{"formula": "Cr2SnO5 (chromium tin oxide)", "sg": "#15", "xc": "r²SCAN+U+rVV10", "computed least direct gap [eV]": 2.83}
{"formula": "Mg3TaO5", "sg": "P1", "xc": "DFT-r2SCAN", "formation energy [eV/atom]": -2.94}
{"formula": "Mn-Ir-Al compound Mn3Ir2Al", "sg": "#227", "case": "(111) facet", "xc": "DFT-r2SCAN", "work function [eV]": 3.79}
{"formula": "Nb-Mn-Fe compound Nb12Mn3Fe", "sg": "#202", "xc": "DFT-PBEsol", "formation energy [eV/atom]": 0.02}
{"formula": "Ni2Pd3", "sg": "R-3m", "xc": "DFT-r2SCAN", "energy above competing phases [meV/atom]": 23, "states at Fermi level [per eV per atom]": 0.46}
{"formula": "Cd4AlPTe4", "sg": "P3", "xc": "r²SCAN+rVV10", "formation energy [eV/atom]": -0.50}
{"formula": "BiAuHfTe4 (bismuth gold hafnium telluride)", "sg": "#8", "xc": "r²SCAN+rVV10", "volume [Å³/atom]": 31.7}
{"formula": "ordered PdSe0.5S0.5", "sg": "#26", "case": "spin polarization neglected", "xc": "r²SCAN+rVV10", "formation energy [eV/atom]": -0.40}
{"formula": "Ni-Pd-Au compound Ni2Pd2Au", "sg": "#164", "case": "(10-10) facet", "xc": "DFT-r2SCAN", "surface energy [J/m2]": 1.52}
{"formula": "Sc3WO6 (scandium tungsten oxide)", "sg": "#155", "xc": "r²SCAN+U", "largest atomic moment [μB]": 1.47, "magnetisation [T]": 0.00, "lead of parallel spins over the best other order [meV per magnetic atom]": -326}
{"formula": "Ba2TiTaO6 (barium titanium tantalum oxide)", "sg": "#123", "xc": "DFT-r2SCAN", "density [g/cm³]": 7.46, "energy above competing phases [meV/atom]": 9, "cohesive energy [eV/atom]": 6.70, "states at Fermi level [per eV per atom]": 0.15}
{"formula": "Zr2MnB6 (zirconium manganese boride)", "sg": "#55", "case": "double counting: fixed, kelvin: 600", "xc": "PBEsol+DMFT at 600 K with a fixed double counting", "magnetic ions' share of the states at the poorer edge of the gap by DMFT, taken as 0 if there is no gap or a wide band sets it [%]": 0.00, "mean lasting moment of the Mn atoms by DMFT [μB]": 0.40}